Q: What does HSE06 ΔSCF on r2SCAN+rVV10 geometries give for an N atom (in a molecule with no bond to the surface; bonded to 2 H and C; accepting an H bond from O, donating an H bond to O) of intact adsorbed (3-aminopropyl)triethoxysilane on silanol-terminated SiO2 (α-cristobalite, (101) face) with 4.9 single ≡Si–OH sites per nm² (areal coverage of 0.61 per square nanometer) (remark: its lab check passed, but had no case like this)?
A: The N 1s binding energy (referenced to the vacuum level of the adsorbate-free surface, calibrated to one measured line) is 405.03 eV.

Task: estimate the PBEsol ΔSCF on r2SCAN+rVV10 geometries result for a surface N atom (bonded to 2 H and Si, and to Hf of the adsorbate; 0.2 Å above the adsorbate-free surface's top heavy atom) beside the adsorbed product of the step N-H* + Hf(NEtMe)4 → N-Hf(NEtMe)3* + HNEtMe on β-Si3N4(0001) (6.0 NH2/nm², 6.0 NH/nm²) (areal coverage of 0.67 per square nanometer) (remark: its lab check passed, but had no case like this; the product may have lower forms).
Answer: N 1s binding energy (referenced to the vacuum level of the adsorbate-free surface, calibrated to one measured line) 402.54 eV and N 1s chemical shift referenced to the substrate's own N 1s line 1.99 eV